PBEsol (partly with r2SCAN force constants) + T-matrix and Boltzmann transport run on diamond cubic Si in Fd-3m, Rh on Si's site, charge +1, no free-carrier scattering (remark: the same calculation in r2SCAN missed its lab check on dopants that give free carriers; from a small supercell, whose images affect the defect strongly) finished: defect density threshold for 10% suppression of κ_ph at T = 300 K = 4e+18 cm⁻³, defect density threshold for 50% suppression of κ_ph at T = 300 K = 9.3e+19 cm⁻³
HSE06 at r2SCAN's lattice run on β-Si3N4, complex of phosphorus on the silicon site and hafnium on the silicon site, charge +1, C1 but nearly Cs symmetry finished: mean P–N distance (defect P to 4 N neighbours) = 1.643 angstrom
HSE06 ΔSCF run on amorphous HfO2 film on amorphous In3GaZn2O8, In atom (bonded to 5 O at 2.08 to 2.20 Å; 2.2 Å from the defect's centre; 2.4 Å into the amorphous In3GaZn2O8 from the interface) at an O vacancy (charge 0; 1.6 Å into the amorphous In3GaZn2O8 from the interface) in a stack (remark: atoms' shifts narrowly missed their lab check; one small model of the interface) finished: In 3d XPS peak shift toward higher binding energy from the average position inside the amorphous In3GaZn2O8 before the defect is introduced = -0.40 eV
rev-vdW-DF2 run on Mo(110) (clean surface), ordered monolayer of the phosphonic acid C18H39O3P (R-PO(OH)2 → RPO3* + H2, R = octadecyl), 4.77 molecules per nm², 1 per cell (remark: not checked against measurements) finished: grafting energy per molecule from the vapour onto the ungrafted surface (favourable when negative) = -4.63 eV, SAM formation energy per area vs the unfunctionalized surface and gas-phase precursor (favorable when negative) = -22.1 eV/nm², bare-surface work function Φ_0 = 4.82 eV
r²SCAN run on tetragonal (P42/nmc) HfO2 with Ba on 3.12% of the cation sites and compensating vacancies on 1.56% of the O sites, clamped to the polar phase's (111) plane at -1% biaxial strain, in its own lowest orientation, one quasi-random Hf31BaO63 cell (remark: the same calculation in r2SCAN+rVV10 missed its lab check; the tetragonal cell is distorted, and is tetragonal only on average) finished: ε_r^S (static, mean) = 30.9, static ε^S_33 in the film frame, fourfold axis at ~55° to the film normal = 35.7, minimum principal static dielectric constant (clamped, constant strain) = 25.1, intermediate principal static dielectric constant at constant strain = 30.9, largest principal static relative permittivity ε^S = 36.7
r2SCAN+rVV10 with PBEsol's Born charges and ε∞ run on anatase TiO2 with 1 Sc for Ti and 1 interstitial H in 8 formula units, lowest arrangement found, stress-free, space group Cm, the ideal anatase cell's axes a ≤ b, single domain at 0 K and fixed strain (remark: this method missed its lab check) finished: average total (electronic + ionic) dielectric constant = 43.2, ε_s along a = 53.9, ε_b(0) = 52.0, static ε_r along c = 23.7
transition-state theory on HSE06-D3(BJ)//r2SCAN+rVV10 run on a-SiO2 (4.1 OH/nm²), MoF6 adsorbed on a full inhibitor layer of (dimethylamino)trimethylsilane (bound by SiMe3(NMe2) + H* → SiC3H9* + C2H7N; 2.8 per nm²), less one molecule per cell,, 1.45 nm² cell, gas at 10 Pa (remark: not checked against measurements; one patch of a glass that a learned potential made; the slab has a lower form; with estimated vibrations) finished: log10 of the equilibrium fractional coverage by the intact molecule at 400 °C, ignoring reactions = -8.9
r²SCAN run on tetragonal HfSiO4 in I41/amd, complex of the hydrogen interstitial and yttrium on the hafnium site, charge 0, C1 symmetry, local vibrational mode: the 3rd highest of 4, in a phonon gap (remark: its lab check passed, but had no case like this) finished: harmonic wavenumber shift Δν for ¹⁸O-for-¹⁶O substitution at one oxygen atom 0.99 Å from the defect's hydrogen = -17.5 cm^-1